* hydroxyl-terminated beta-Ga2O3 (010) surface carrying 5.8 OH/nm² at terminal sites and 5.8 OH/nm² at bridging sites, Al atom (in AlCl2; bonded to 2 Cl, and to 3 O of the surface) of the adsorbed product of the step O-H* + AlCl3 → O-AlCl2* + HCl, adsorbed at a surface density of 0.73 × 10¹⁴ per cm²: PBEsol ΔSCF on r2SCAN+rVV10 geometries (remark: its lab check passed, but had no case like this; its calibration, in a metal, may not carry over; the product may have lower forms) Al 2p3/2 BE (vs. E_vac of the adsorbate-free surface, one-point calibration to experiment) 79.54 eV
* amorphous Ta2O5 with 4.7 OH per nm², Al atom (in CH3AlCl; bonded to C and Cl, and to 3 O of the surface) of the adsorbed product of the step O-H* + AlMe2Cl → O-AlMeCl* + CH4, coverage 0.79 per nm²: HSE06 ΔSCF on r2SCAN+rVV10 geometries (remark: its lab check passed, but had no case like this; one small patch, and a learned potential made the glass; the surface is metastable, as it has a lower form; its calibration, in a metal, may not carry over; the product may have lower forms) Al 2p3/2 BE (vs. E_vac of the adsorbate-free surface, one-point calibration to experiment) 78.48 eV